Calculated properties

A neutral As vacancy (4-fold site) in NaBe4As3 (space group R-3m) (32-atom cell, from the pure elements) was studied in MACE-MPA-0 (machine-learned potential), where its formation energy equals 2.7 eV.

A free-standing 2D crystal of monoclinic HfZr₂Se₃Te₃ (space group Cm, No. 8) (1 monolayer) was studied in rVV10, where its formation energy equals -0.9 eV/atom.

A neutral In vacancy (site 3 of 5) in monoclinic In₅GaAl₂As₈ (space group Pm, No. 6) (cell size N_atoms = 32) was studied in LDA (remark: doubtful), where its net spin moment of the cell equals 0.472 μB and its largest spin moment on one atom equals 0.216 μB.

the tetragonal Hf₅In₃(110) surface (space group P4/mmm, No. 123) (4.3 Å thick) was studied in HSE06 (remark: doubtful: it includes the strain energy of another functional's geometry), where its surface energy equals 1.6 J/m2.

I at the Se position (site 2 of 4) in trigonal Ta₂WSe₄Te₂ (space group P3m1, No. 156) (1/16 substitution) was studied in PET-MAD-S 1.6 (machine-learned potential) (remark: doubtful: it includes the strain energy of another functional's geometry), where its substitution energy equals 0.5 eV.

Cl at the O position in CuAl₂O₄ spinel (1/16 substitution) was studied in r2SCAN, where its density of states within about 0.4 eV of the Fermi level equals 0.232 states/eV per atom, its spin polarisation near the Fermi level equals -91.11 %, its net spin moment of the cell equals 3 μB and its largest spin moment on one atom equals 0.651 μB.

Within PBEsol, a neutral F vacancy (site 1 of 4) in monoclinic Cs₂PaF₇ (space group C2/c, No. 15) (cell size N_atoms = 40) is found to have a calculated widest gap near the Fermi level of 4.328 eV and a calculated gap between filled and empty levels of 0.017 eV.

CuMgP2O7 (space group C2/c) was studied in r2SCAN, where its formation energy equals -2.3 eV/atom.

Within RPA@r2SCAN, BaSr3O8 (space group Immm) (remark: doubtful: the cell and its end members may not have kept one structure) is found to have an energy of mixing from BaO2 and SrO2 in the I4/mmm structure of 20.53 meV/atom.

Within PBEsol, the orthorhombic Co₂Si(110) surface (8.8 Å thick) is found to have a net magnetic moment of 0.4 μB/atom.

Cd substituting for Nb (site 2 of 2) in NbPt3 (space group P21/m) (1 in 8) was studied in PET-OMat-S (machine-learned potential), where its substitution energy equals 1.8 eV.

A neutral N vacancy (next to 3 Ge) in ZrGe5N8 (space group I-4) (28-atom cell) was studied in PBEsol (remark: doubtful), where its net spin moment of the cell equals 0.479 μB and its largest spin moment on one atom equals 0.042 μB.